Calculated properties

At the TM level, Ru4CoIr7 (C2) shows a calculated band gap of 0.0 eV.
According to r²SCAN, the (100) facet of CaCuRuSi$_2$ (#119) (11.9-Å-thick slab) has a calculated band gap of 0.0 eV.
As measured, bulk RuTi (B2, Pm-3m) has a band gap of 0 eV (a metal, no gap). At the LDA level, the (110) facet of B2 RuTi (12.9-Å-thick slab) shows a calculated band gap of 0.0 eV.
At the HSE06 level, the (100) facet of F$_2$KNO (#62) (10.3-Å-thick slab) shows a calculated band gap of 4.9 eV.
At the r²SCAN level, CdCu$_2$GeSTe$_3$ (#8) shows a calculated band gap of 0.2 eV.
At the HISS level, the (100) facet of ClHK$_2$O (#11) (12.1-Å-thick slab) shows a calculated band gap of 5.6 eV.
According to HSE06, the (100) facet of Cl$_2$Cs$_2$F$_4$Pt (#139) (3.5-Å-thick slab) has a calculated band gap of 4.0 eV.
At the HSE06 level, the (100) facet of MgZr$_3$ (#59) (10.3-Å-thick slab) shows a calculated band gap of 0.0 eV.
At the rev-vdW-DF2 level, a 2D sheet of BaIPb (#166) (1 layer thick) shows a calculated band gap of 0.0 eV.
According to HSE06, the (100) facet of La$_2$PSb$_2$Sc$_2$ (#139) (9.6-Å-thick slab) has a calculated band gap of 0.0 eV.
According to r²SCAN, Mg$_6$Sc$_6$Ti$_2$Zr (#69) has a calculated band gap of 0.0 eV.
At the HSE06 level, the (100) facet of Ni$_2$Sb$_2$Sr (#129) (6.7-Å-thick slab) shows a calculated band gap of 0.0 eV.
According to HSE06+D3(BJ), Cl$_2$Mg$_2$Se (#164) has a calculated band gap of 4.0 eV.
According to HISS, the (010) facet of ordered Cd$_{0.8}$Hg$_{0.2}$S$_{0.8}$Se$_{0.2}$ (#44) (8.3-Å-thick slab) has a calculated band gap of 2.3 eV.
According to HSEsol+SOC, a (10$\bar{1}$1) slab of Ge$_2$O$_6$Zr (≈12-Å-thick layer with the outermost O substituted by S, indices in the ordered crystal's lattice basis) has a calculated band gap of 3.8 eV.
According to HSE06, Al$_2$Co$_3$Cu$_8$Pt (#6) (remark: doubtful: the cell isn't fully relaxed) has a calculated band gap of 0.0 eV.
According to GGA-PBEsol, La$_2$NiSb (#62) has a calculated band gap of 0.0 eV.
According to optB88-vdW, the (110) facet of Mg$_2$SrY (#123) (11.1-Å-thick slab) has a calculated band gap of 0.0 eV.
At the HSE12s level, LaPdZnGa2 (I-4m2) shows a calculated band gap of 0.0 eV.
At the HSE06 level, the (10$\bar{1}$1) facet of Sb$_3$Sn (#166) (12.3-Å-thick slab) shows a calculated band gap of 0.0 eV.
According to HSE06, Na4UO5 (I4/m) has a calculated band gap of 4.2 eV.
According to vdW-DF-cx, the (010) facet of Ag$_4$La$_5$ (#12) (8.0-Å-thick slab) has a calculated band gap of 0.0 eV.
According to r²SCAN, CoCu$_5$Pd$_3$ (#44) has a calculated band gap of 0.0 eV.
According to HSE06, ordered CsNaSe$_{0.5}$Te$_{0.5}$ (#99) has a calculated band gap of 2.9 eV.